Calculated properties

- GdCu2O4 in C2/c: DFT-r2SCAN mean Bader charge on gadolinium atoms 2.19 e, mean Bader charge on copper atoms 1.19 e, mean Bader charge on oxygen atoms -1.14 e
- Pt3Ge in Imma: DFT-r2SCAN ε″ (interband, 3 eV) 17, ε″ (interband, 5 eV) 8.6
- barium titanium selenide in Cmc21: r²SCAN+rVV10 formation energy from the elements -1.78 eV per atom
- Y4Ru3Ag in P4/mmm: DFT-r2SCAN ρ × λ (worst axis) 17.1 ×10⁻¹⁶ Ω m²